Formula; Symmetry; Case; Theory; Remark; Result
intermetallic Ag5Al4; P-1; uniaxial [001] strain of +0.75%; SevenNet-0 (machine-learned potential); -; "strain energy Es 0.139 meV atom⁻¹; uniaxial tensile stress (negative in compression) 0.358 GPa"
InSiO3; P-31m; -2% uniaxial strain along [1-100]; PET-OMAD-S (machine-learned potential); -; "strain energy Es 2.918 meV atom⁻¹; uniaxial tensile stress (negative in compression) -3.506 GPa"
Al2GaP2As; I4mm; +1.5% equibiaxial strain in (110), other strain components zero; GFN1-xTB (tight binding); -; "strain energy Es 5.049 meV atom⁻¹; average of the two in-plane principal stresses (tension taken as positive) 2.860 GPa"
chalcopyrite silver gallium disulfide; -; biaxial ε∥ = -1.6%, (110) plane; r2SCAN meta-GGA; doubtful: two programs disagree under PBEsol; strain energy Es 3.805 meV atom⁻¹
ilmenite-type zinc metasilicate; R-3; uniaxial ε_[0001] = +3.6%, ε⊥ = 0; SOGGA; -; "strain energy Es 10.10 meV atom⁻¹; uniaxial tensile stress (negative in compression) 9.917 GPa"
Sn3Ge2Si7; P3m1; biaxial ε∥ = -2%, (11-20) plane; GFN1-xTB (tight binding); -; "strain energy Es 6.821 meV atom⁻¹; average of the two in-plane principal stresses (tension taken as positive) -2.216 GPa"
GaAl3As2P2; Pm; uniaxial ε_[010] = -4.5%, ε⊥ = 0; GGA-PBEsol; -; "strain energy Es 21.33 meV atom⁻¹; uniaxial tensile stress (negative in compression) -7.267 GPa"
intermetallic Zr8W; I4/mmm; biaxial ε∥ = -0.5%, (001) plane; PET-MAD-S 1.6 (machine-learned potential); -; "strain energy Es 0.226 meV atom⁻¹; average of the two in-plane principal stresses (tension taken as positive) -0.308 GPa"
alpha-quartz SiO2; P3221; +1.2% shear strain between [11-20] and [0001]; Vashishta (force field); -; "strain energy Es 0.182 meV atom⁻¹; shear stress component 0.377 GPa"
thallium copper zirconium selenide (Tl2Cu2ZrSe4); C2/m; biaxial ε∥ = +0.5%, (001) plane; GGA-PBEsol; -; "strain energy Es 0.229 meV atom⁻¹; average of the two in-plane principal stresses (tension taken as positive) 0.395 GPa"
B2 NiMn; Pm-3m; +2% uniaxial strain along [001], other dimensions held; PET-OMat-S (machine-learned potential); -; "strain energy Es 2.674 meV atom⁻¹; uniaxial tensile stress (negative in compression) 3.367 GPa"
intermetallic Sr2Pd3CuBi4; P-4m2; uniaxial [100] strain of -1.6%; r2SCAN meta-GGA; doubtful; strain energy Es 0.223 meV atom⁻¹
intermetallic V3W5; Im-3m; uniaxial [111] strain of +1.2%; MACE-MPA-0 (machine-learned potential); -; "strain energy Es 1.416 meV atom⁻¹; uniaxial tensile stress (negative in compression) 2.494 GPa"
calcium dicarbide (CaC2); I4/mmm; -3.6% equibiaxial strain in (110), other strain components zero; PET-OMAD-S (machine-learned potential); -; "strain energy Es 28.42 meV atom⁻¹; average of the two in-plane principal stresses (tension taken as positive) -9.055 GPa"
Pb6SSeTe4; Cm; biaxial ε∥ = -2%, (100) plane; GGA-PBEsol; -; "strain energy Es 11.26 meV atom⁻¹; average of the two in-plane principal stresses (tension taken as positive) -3.035 GPa"
BaCF; C2/m; +4.5% shear deformation between [100] and [010]; r2SCAN meta-GGA; -; "strain energy Es 2.903 meV atom⁻¹; shear stress component 0.948 GPa"